- bare W(110), reaction Mo(NMe2)4 → Mo(NMe2)3* + NMe2* (Mo(NMe2)4 = tetrakis(dimethylamido)molybdenum), 1.13 nm² cell, gas at 10 Pa: transition-state theory on rev-vdW-DF2//r2SCAN+rVV10 (remark: this method missed its lab check on sticking probabilities; a higher saddle may lie on the way; a lower, reacted state exists; other bonds change too; the adsorbed molecule has a nearly broken bond) log10 of the site-normalized net reaction rate in s⁻¹ at 150 °C, with competing channels neglected 4.2, log10 of the site-normalized net reaction rate in s⁻¹ at 250 °C, with competing channels neglected 4.1, log10 of the site-normalized net reaction rate in s⁻¹ at 350 °C, with competing channels neglected 4.1, log10 of the site-normalized net reaction rate in s⁻¹ at 450 °C, with competing channels neglected 4.1
- β-N4Si3, Pd replacing Si (Pd_{Si}), net spin moment: 1 μB for charge -3, 0 μB for charge -4: HISS (remark: an unsure charge correction; this method missed its lab check) (4-/3-) transition level above the valence band 5.36 eV, (4-/3-) transition level below the conduction band 1.27 eV